Simulation summary

rhombohedral GST-124 (R3m), +2% [11-20] uniaxial strain by rVV10 -> E(ε) − E(0) 2.003 meV/atom, axial stress under uniaxial loading (tensile positive) 0.948 GPa
tetragonal carborundum (P4₂/mnm), -1.6% isotropic strain within the (001) plane by GFN1-xTB (tight binding) -> E(ε) − E(0) 7.349 meV/atom, mean in-plane stress (negative in compression) -6.261 GPa
In2GaAlP4 (Pm), -1% uniaxial strain along [010] by SCAN+rVV10 -> E(ε) − E(0) 0.901 meV/atom, axial stress under uniaxial loading (tensile positive) -1.260 GPa
monoclinic KRbIn₂As₂O (Cm), under +2.25% shear between [010] and [100] by r2SCAN -> E(ε) − E(0) 0.848 meV/atom, shearing stress 0.449 GPa
monoclinic Cd₂Si₂PSbAs₂ (C2), +2% [010] uniaxial strain by LDA -> E(ε) − E(0) 1.920 meV/atom, axial stress under uniaxial loading (tensile positive) 1.335 GPa
monoclinic PNO (Cc), +3% isotropic strain within the (001) plane by vdW-DF3-opt2 -> E(ε) − E(0) 4.816 meV/atom, mean in-plane stress (negative in compression) 2.166 GPa
monoclinic Sc₄Se₃STe₂ (C2), +2% (010) biaxial strain, out-of-plane dimension fixed by PET-MAD-S 1.6+D3(BJ) (machine-learned potential) -> E(ε) − E(0) 8.998 meV/atom, mean in-plane stress (negative in compression) 2.665 GPa
h-gallium monotelluride, -1.2% [1-100] uniaxial strain by r2SCAN+D3(BJ) -> E(ε) − E(0) 1.036 meV/atom, axial stress under uniaxial loading (tensile positive) -0.911 GPa
trigonal BaHfV₂O₈ (P-3m1), +1% isotropic strain within the (10-10) plane by PET-MAD-S 1.6 (machine-learned potential) -> E(ε) − E(0) 1.076 meV/atom, mean in-plane stress (negative in compression) 1.046 GPa
trigonal ordered Sc₀.₅Al₀.₅N (P3m1), -1.6% isotropic strain within the (0001) plane by MS0 -> E(ε) − E(0) 5.470 meV/atom, mean in-plane stress (negative in compression) -4.186 GPa
ferroelectric lithium metatantalate (R3c), +1.5% isotropic strain within the (0001) plane by r2SCAN -> E(ε) − E(0) 3.095 meV/atom, mean in-plane stress (negative in compression) 3.520 GPa
brookite TiO2 (Pbca), +0.8% uniaxial strain along [001] by PBEsol -> E(ε) − E(0) 0.439 meV/atom, axial stress under uniaxial loading (tensile positive) 1.658 GPa
monoclinic Sr₅MgS₆ (C2/m), +1.2% [010] uniaxial strain by r2SCAN -> E(ε) − E(0) 0.924 meV/atom, axial stress under uniaxial loading (tensile positive) 0.943 GPa
rhombohedral LaScIn₂O₆ (R-3), -1.6% [11-20] uniaxial strain by r2SCAN+rVV10 -> E(ε) − E(0) 2.194 meV/atom, axial stress under uniaxial loading (tensile positive) -2.902 GPa
4H-metallic silver, -1% isotropic strain within the (0001) plane by GFN1-xTB (tight binding) -> E(ε) − E(0) 1.609 meV/atom, mean in-plane stress (negative in compression) -1.413 GPa
orthorhombic Hg₄CdSe₂Te₃ (Imm2), -0.5% isotropic strain within the (010) plane by HSE06 -> E(ε) − E(0) 0.401 meV/atom, mean in-plane stress (negative in compression) -0.384 GPa